DFT results

Sn2GePb in I-42d; SevenNet-0 (machine-learned potential); lowest ω_opt(Γ) (< 0 if imaginary): 21.77 1/cm